Simulation summary

[r2SCAN] tetragonal Ga5Ni8Fe2Nb(101) surface in P4/mmm, tetragonal: surface formation energy = 1.63 J m⁻²
[r2SCAN+rVV10] rhombohedral ScPd2LiTe2(0001) surface in R-3m, rhombohedral (remark: may be polar): surface formation energy = 0.70 J m⁻²
[r2SCAN+rVV10] Zr3InN in Cmcm, (001) surface: surface formation energy = 2.02 J m⁻²
[r2SCAN] orthorhombic PtRuFeGe(010) surface in Pmn21, orthorhombic: surface formation energy = 1.17 J m⁻²